DFT results

* an isolated pair of neutral H and Zr atoms, lowest electronic state found, relative to the separate atoms: scalar-relativistic Hartree-Fock (remark: not checked against measurements) interaction energy (1.2 Å apart) 3.326 eV, interaction energy (1.3 Å apart) 1.409 eV, interaction energy (1.4 Å apart) 0.054 eV, interaction energy (1.5 Å apart) -0.876 eV
* arsenic–yttrium neutral-atom pair in isolation, lowest-energy state found, with respect to the isolated atoms: scalar-relativistic CCSD(T) (remark: not checked against measurements) interaction energy (1.6 Å apart) 13.19 eV, interaction energy (1.8 Å apart) 4.444 eV, interaction energy (2 Å apart) -0.053 eV, interaction energy (2.2 Å apart) -2.028 eV
* helium–calcium neutral-atom pair in isolation, lowest-energy state found, with respect to the isolated atoms: scalar-relativistic Hartree-Fock (remark: not checked against measurements) interaction energy (2 Å apart) 0.926 eV, interaction energy (2.2 Å apart) 0.667 eV, interaction energy (2.4 Å apart) 0.502 eV, interaction energy (2.6 Å apart) 0.380 eV, interaction energy (2.8 Å apart) 0.284 eV, interaction energy (3 Å apart) 0.209 eV
* yttrium–palladium neutral-atom pair in isolation, lowest-energy state found, with respect to the isolated atoms: scalar-relativistic PBE0 (remark: not checked against measurements) interaction energy (0.3 Å apart) 10656.7 eV, interaction energy (0.35 Å apart) 7263.6 eV, interaction energy (0.4 Å apart) 5131.8 eV, interaction energy (0.45 Å apart) 3604.8 eV, interaction energy (0.5 Å apart) 2606.6 eV, interaction energy (0.6 Å apart) 1476.4 eV
* boron–zirconium neutral-atom pair in isolation, lowest-energy state found, with respect to the isolated atoms: scalar-relativistic ωB97M-V (remark: not checked against measurements) interaction energy (0.125 Å apart) 9355.6 eV, interaction energy (0.15 Å apart) 6753.3 eV, interaction energy (0.2 Å apart) 3930.6 eV, interaction energy (0.25 Å apart) 2551.2 eV, interaction energy (0.3 Å apart) 1737.6 eV, interaction energy (0.35 Å apart) 1201.5 eV
* scandium–cesium neutral-atom pair in isolation, lowest-energy state found, with respect to the isolated atoms: scalar-relativistic MP2 (remark: not checked against measurements) interaction energy (2.6 Å apart) 1.188 eV, interaction energy (2.8 Å apart) 0.863 eV, interaction energy (3 Å apart) 0.688 eV
* an isolated pair of neutral Zn and Pb atoms, lowest electronic state found, relative to the separate atoms: scalar-relativistic ωB97M-V (remark: not checked against measurements) interaction energy (0.8 Å apart) 530.9 eV, interaction energy (0.9 Å apart) 330.6 eV, interaction energy (1 Å apart) 209.5 eV
* oxygen–manganese neutral-atom pair in isolation, lowest-energy state found, with respect to the isolated atoms: scalar-relativistic CCSD(T) (remark: not checked against measurements) interaction energy (0.4 Å apart) 833.1 eV, interaction energy (0.45 Å apart) 598.3 eV, interaction energy (0.5 Å apart) 424.8 eV, interaction energy (0.6 Å apart) 216.0 eV, interaction energy (0.7 Å apart) 114.7 eV, interaction energy (0.8 Å apart) 63.63 eV